Simulation summary

A15 Mo3Sn in Pm-3n, Si substituting for Sn, 1 in 8 / DFT (PBEsol) / density of states within about 0.4 eV of the Fermi level: 0.565 states/eV per atom